r²SCAN gives TaW (space group Cmmm) a density of electronic states g(E) within roughly 0.2 eV on either side of the Fermi level of 0.735 states/eV per atom, a ⟨vF⟩ of 6.472 10⁵ m/s, a Voigt–Reuss–Hill shear modulus of 75.43 GPa, a polycrystalline Young's modulus (Hill) of 205.8 GPa, a relative total energy (Imma phase taken as zero) of 47.27 meV/atom and a νH of 0.364. MACE-MPA-0 (machine-learned potential) predicts that ScZnTl (space group P63/mmc) has a minimum optical phonon frequency ω_min at the Γ point (imaginary modes negative) of -65.79 1/cm.